DFT results

Sb2Te3 (P-3m1) | r2SCAN+D4 | theoretical min. direct gap: 0.440 eV
Al7RhRu6 (P4/mmm), Mn_Ru defect (site 3 of 3), 16.7% Mn | optB88-vdW | average DOS within approximately ±0.4 eV of the Fermi level: 0.675 states/eV per atom | degree of spin polarisation around E_F: -11.74 % | total magnetization of the cell: 2.091 μB | largest local magnetic moment (spin contribution): 2.113 μB
Al2Co3W (P4/mmm) | DFT-HSE06 | average DOS within approximately ±0.2 eV of the Fermi level: 0.170 states/eV per atom
ordered WS0.5Se0.5Te (P3m1), S_Se⁰ defect, 24-atom cell, from the pure elements | DFT-HSE06 (remark: doubtful: it includes the strain energy of another functional's geometry) | E_form: -0.25 eV
AuAgPd16 (C2/m) | EAM (force field) | transverse elastic wave velocity in the polycrystal: 1.917 km s⁻¹ | θ_D from elastic constants: 261.9 K
D019 Ir3W, Ru_W defect, 1 in 6 | SG4 (remark: doubtful: it includes the strain energy of another functional's geometry) | energy of substitution: 1.70 eV
ordered Ba0.5Ca0.5As (P-62m) | PET-OMat-S (machine-learned potential) | Hill shear modulus: 18.45 GPa | isotropic Young's modulus in the Voigt–Reuss–Hill (VRH) scheme: 47.58 GPa | c11: 59.13 GPa | c12: 23.55 GPa | c13: 26.40 GPa | c33: 70.06 GPa
SnMn2S6 (C2/m) | v2-sregTM | largest local magnetic moment (spin contribution): 2.961 μB
Ga6P2As3Sb (Cm), (010) surface, 17.9 Å film | DFT-PBEsol | theoretical min. direct gap: 0.832 eV
PtSnTiS6 (R3), two-dimensional crystal, 3 layers | rVV10 (remark: doubtful) | VBM depth below vacuum: 6.28 eV
InPd3Mg4 (P4/mmm), Ag_Mg defect, 1 in 16 | HISS | average DOS within approximately ±0.4 eV of the Fermi level: 0.263 states/eV per atom
Ag2Ba4O (P21/m), V_Ba⁰ defect (14-fold site), 28-atom cell | DFT-HSE06 | average DOS within approximately ±0.4 eV of the Fermi level: 0.575 states/eV per atom